Hf4TaS6Te4 (P-3m1), chlorine substituting for tellurium (site 2 of 2), on 1 of 16 sublattice sites by MACE-MPA-0 (machine-learned potential) (remark: doubtful: it includes the strain energy of another functional's geometry) => substitution energy -1.50 eV
In3GaN4 (P3m1), tin substituting for gallium, on 1 of 4 sublattice sites by PBE+D3 (remark: doubtful: it includes the strain energy of another functional's geometry) => substitution energy 1.20 eV
Ga2AlAs3 (P2), Sb substituting for As (next to 2 Al and 2 Ga), 1 in 12 by r²SCAN (remark: doubtful: it includes the strain energy of another functional's geometry) => substitution energy 0.84 eV
AgAl6 (C2/m), Mg substituting for Ag, 1 in 4 by PET-OMat-S (machine-learned potential) => substitution energy -0.02 eV
KNa2BN2 (I4/mmm), Pb substituting for Na, 1 in 10 by LDA (remark: doubtful: it includes the strain energy of another functional's geometry) => substitution energy 3.02 eV
MgZnO2 (P4/mmm), copper substituting for zinc, (001)-oriented, in-plane biaxial strain of -1.5%, 1 of 8 sites doped by revPBE => substitution energy 2.20 eV
Ti9WGe6 (Amm2), Si substituting for Ge (site 2 of 4), 1 in 12 by PBE => substitution energy -0.32 eV
Ba2ZrPbO6 (Fm-3m), strontium substituting for barium, on 1 of 8 sublattice sites by r²SCAN (remark: doubtful: it includes the strain energy of another functional's geometry) => substitution energy 0.28 eV
BiSbS3, lead substituting for bismuth in a sheet, on 1 of 4 sublattice sites by LAK (remark: doubtful: it includes the strain energy of another functional's geometry) => substitution energy 0.22 eV
InGaP2 (P3m1), magnesium substituting for indium (site 1 of 2), on 1 of 8 sublattice sites by MACE-MPA-0 (machine-learned potential) => substitution energy -0.68 eV
wurtzite GaAs (P63mc), Sc substituting for Ga, 1 in 24 by LDA (remark: doubtful: it includes the strain energy of another functional's geometry) => substitution energy -0.59 eV
tetragonal SrTiO3 (I4/mcm), Ta substituting for Ti, 1 in 8 by r2SCAN+rVV10 (remark: doubtful: it includes the strain energy of another functional's geometry) => substitution energy 0.73 eV
Al6PAs3Sb2 (P1), Te substituting for As (site 3 of 3), 1 in 9 by SevenNet-l3i5 (machine-learned potential) => substitution energy 0.28 eV
HfTiN2 (Pmmn), tin substituting for titanium, on 1 of 8 sublattice sites by PET-OMat-S (machine-learned potential) => substitution energy 6.31 eV
Mg2ZrO4 (Imma), titanium substituting for zirconium, on 1 of 4 sublattice sites by r²SCAN (remark: doubtful: it includes the strain energy of another functional's geometry) => substitution energy 0.76 eV
ZnCdTe2 (P-4m2), boron substituting for zinc, on 1 of 8 sublattice sites by PBEsol (remark: doubtful: it includes the strain energy of another functional's geometry) => substitution energy 3.12 eV